Calculated properties

CoNiGeSi (010) [Pmc21] (film thickness 11.5 Å) was studied in PBE, where its density of electronic states g(E) within roughly 0.2 eV on either side of the Fermi level equals 0.355 states/eV per atom.